DFT results

r2SCAN gives a Hf₃Sc/HfO₂ stack (remark: a learned potential made the glass; this method failed a lab check: effective work function on HfO₂) an effective work function of 3.480 eV.
r2SCAN predicts that W3Sr on amorphous Al2O3 (remark: a learned potential made the glass; this method failed a lab check: effective work function on HfO₂) has an effective work function of 3.411 eV.
r2SCAN gives Rh3Nb on amorphous HfSiO4 (remark: a learned potential made the glass; this method failed a lab check: effective work function on HfO₂) an effective work function of 4.525 eV.
r2SCAN predicts that a Nb₃Zr/HfSiO₄ stack (remark: a learned potential made the glass; this method failed a lab check: effective work function on HfO₂) has an effective work function of 3.967 eV.
r2SCAN predicts that a BiPt/Al₂O₃ stack (remark: a learned potential made the glass; this method failed a lab check: effective work function on HfO₂) has an effective work function of 4.150 eV.
r2SCAN predicts that a crystalline V/HfO₂ stack, interfacial oxygen 2 nm⁻² (remark: a learned potential made the glass; this method failed its lab check) has an effective work function of 3.893 eV.
r2SCAN predicts that a Ta₃Cu/HfSiO₄ stack (remark: a learned potential made the glass; this method failed a lab check: effective work function on HfO₂) has an effective work function of 4.063 eV.
r2SCAN gives largely disordered BeMo on amorphous ZrO2 with 2 O/nm² between them (remark: a learned potential made the glass; this method failed its lab check) an effective work function of 3.972 eV.
r2SCAN gives a TaSi/ZrO₂ stack (remark: a learned potential made the glass; this method failed a lab check: effective work function on HfO₂) an effective work function of 4.058 eV.
r2SCAN predicts that a Ba₃Re/SiO₂ stack (remark: a learned potential made the glass) has an effective work function of 2.673 eV and a work function of the parted electrode of 2.317 eV.
r2SCAN predicts that an Al₃Ag/HfSiO₄ stack (remark: a learned potential made the glass; this method failed a lab check: effective work function on HfO₂) has an effective work function of 3.844 eV.
r2SCAN predicts that a largely disordered Ta₃Ba/Al₂O₃ stack, interfacial oxygen 7 nm⁻² (remark: a learned potential made the glass; this method failed its lab check) has an effective work function of 3.087 eV.
r2SCAN predicts that a crystalline Pd/HfSiO₄ stack, interfacial oxygen 7 nm⁻² (remark: a learned potential made the glass; this method failed its lab check) has an effective work function of 6.919 eV.
r2SCAN gives a Hf₃Sb/HfO₂ stack (remark: a learned potential made the glass; this method failed a lab check: effective work function on HfO₂) an effective work function of 3.412 eV.
r2SCAN gives a crystalline Ti₃ScN₄/ZrO₂ stack, interfacial oxygen 2 nm⁻² (remark: a learned potential made the glass; this method failed its lab check) an effective work function of 4.231 eV.
r2SCAN predicts that BaMg on amorphous HfSiO4 (remark: a learned potential made the glass; this method failed a lab check: effective work function on HfO₂) has an effective work function of 3.620 eV.